First-principles data

Calculations on 1T-TiSe2 (P-3m1) (at 4.5 GPa) with optB88-vdW (remark: without LO-TO splitting) yield a highest zone-center phonon frequency of 309 cm⁻¹.
Calculations on half-Heusler ScPdSb (F-43m) (ε_biax = +2.25% in the (110) plane) with r²SCAN+rVV10 (remark: without LO-TO splitting) yield a highest zone-center phonon frequency of 217 cm⁻¹.
Calculations on Fe3Co2Ni (P-3m1) with SevenNet-0 (machine-learned potential) (remark: without LO-TO splitting) yield a highest zone-center phonon frequency of 247 cm⁻¹.
With SevenNet-l3i5 (machine-learned potential), we obtain for TaV2C3 (P-6m2) (remark: without LO-TO splitting) a highest zone-center phonon frequency of 698 cm⁻¹.
With PET-MAD-S 1.6 (machine-learned potential), we obtain for ZrSi2C3 (P63mc) (remark: without LO-TO splitting) a highest zone-center phonon frequency of 860 cm⁻¹.
Calculations on Zn5STe4 (R3m) with PET-MAD-S 1.6 (machine-learned potential) (remark: without LO-TO splitting) yield a highest zone-center phonon frequency of 304 cm⁻¹.
Calculations on GaAlBi2 (P3m1) with DFT-r2SCAN (remark: without LO-TO splitting) yield a highest zone-center phonon frequency of 289 cm⁻¹.
Calculations on TiNbO4 (I41/a) with SevenNet-0 (machine-learned potential) (remark: without LO-TO splitting) yield a highest zone-center phonon frequency of 590 cm⁻¹.
With MACE-MPA-0 (machine-learned potential), we obtain for InBPSb (R3m) (remark: without LO-TO splitting) a highest zone-center phonon frequency of 520 cm⁻¹.
With PET-OMat-S (machine-learned potential), we obtain for FePd9 (P-6m2) (remark: without LO-TO splitting) a highest zone-center phonon frequency of 262 cm⁻¹.
Calculations on Li2SnMoO6 (R-3) (-4.5% biaxial strain in (0001), no Poisson relaxation) with DFT (LDA) (remark: without LO-TO splitting) yield a highest zone-center phonon frequency of 906 cm⁻¹.
Calculations on CdZnTe2 (P3m1) (-0.75% axial strain in the [11-20] direction) with DFT-PBEsol (remark: without LO-TO splitting) yield a highest zone-center phonon frequency of 176 cm⁻¹.